Simulation summary

Crystal  System  Theory  Remark  Result
gaseous IrCl(CO)2⁺  cation of: dicarbonylchloroiridium  ωB97M-V//ωB97X-D3(BJ)  -  spin multiplicity of the ground state 2
bond scission in a free IrI(CO)$_2$ molecule to form IrI(CO) and CO  -  ωB97M-V//ωB97X-D3(BJ)  not checked against measurements; unsure, as CCSD(T) disagrees; includes a large, rough spin-orbit shift; a ground state's spin is unsure  energy required to break the bond at T = 0 K 2.19 eV
a free-standing (100) film of 6 cation layers cut from β (C2/m) Ga2O3  indexed on a 12.2 × 3.0 × 5.8 Å cell, 2×1 cell, with 2 H2O taken up on each face per 35 Å² cell  LDA on r2SCAN+rVV10 geometries  not checked against measurements  energy relative to the bulk β (C2/m) phase and free H2O at 0 K -27.9 meV per cation
W(C$_2$H$_5$)Cl$_4$(a) → WCl$_4$(a) + C$_2$H$_5$(a) on the tungsten (110) surface  -  RPBE//rev-vdW-DF2  this method puts whole depositions too far uphill  reaction energy E$_{rxn}$, non-interacting separate adsorbates -0.37 eV
attack of the F⁻ ion on Si(SiH$_3$)$_3$–Cl (a cluster mimicking halogen-etched silicon) with Si–Cl bond cleavage under aqueous conditions  no further explicit waters, etchant at 1 mol/L, direct path with no adduct  B3LYP-D4/C-PCM  this method missed its lab check; rough, as its top isn't a saddle; with so few waters the separated reactants lie too high, so the etchant seems too reactive  Gibbs energy change at 25 °C on going from the structure at the foot of the ωB97M-V barrier to the one at its top 23.4 kJ mol⁻¹
gas-phase fragmentation of the TaCl$_2$⁻ anion to TaCl⁻ and atomic chlorine  -  ωB97M-V//ωB97X-D3(BJ)  not checked against measurements; includes a large, rough spin-orbit shift; a ground state's spin is unsure  reaction energy for dissociation at 0 K 5.49 eV
gaseous SiH2(OH2)  name: aquadihydridosilicon  B2GP-PLYP-D3(BJ)//ωB97X-D3(BJ)  not checked against measurements  vertical ionisation energy (VIE) 7.99 eV; adiabatic ionization potential 7.20 eV; adiabatic electron affinity (anion is a weakly bound complex of fragments) 0.91 eV; anion VDE (anion is a weakly bound complex of fragments) 1.47 eV
antipolar orthorhombic (Pbca) Hf0.5Zr0.5O2  clamped to the polar phase's (111) plane at -2% biaxial strain, in its own lowest orientation, one quasi-random Hf16Zr16O64 cell  DFT (r2SCAN)  not checked against measurements  relative energy (polar Pca2_1 film = 0) -19.7 meV per formula unit
α-AlF$_3$(01-12) decorated with a single added AlF$_3$ unit  added Al atom (originally bonded to 5 F) carrying 1 C2H5 (the surface has 1 F fewer), lateral cell area of 1.92 nm²  r2SCAN+rVV10  -  Bader charge on Al 2.55 e; total Bader charge of the ligands -0.72 e; outward shift of the Al atom 0.07 angstrom; d$_{min}$(Al–surface) 1.85 angstrom; remaining back-bond count of the Al atom to the surface 4
a shorted capacitor of tetragonal (P4mm) PbTiO3 (001) between TiN(001) electrodes  17 cation planes thick, ending in PbO, rock-salt TiN strained to fit the film, abrupt single-domain model  r2SCAN+rVV10  not checked against measurements; the electrode is strained by up to 8.1%; carriers spilled into the film in r2SCAN+rVV10, so barriers and fields reflect a pinned band edge, not the interface  zero-field P$_⊥$ of the film-center structure 92.1 μC cm⁻²; electric flux density D at mid-thickness of the film 92.2 μC cm⁻²
gaseous W(CO)4(N2)⁻  anion of: tetracarbonyl(dinitrogen)tungsten  ωB97M-V//ωB97X-D3(BJ)  -  spin multiplicity of the ground state 2
gas-phase dissociative electron attachment e⁻ + InMe2I → InMeI + CH3⁻  -  PBE0-D3(BJ)//ωB97X-D3(BJ)  not checked against measurements  thermochemical reaction threshold ΔE(0 K) 2.59 eV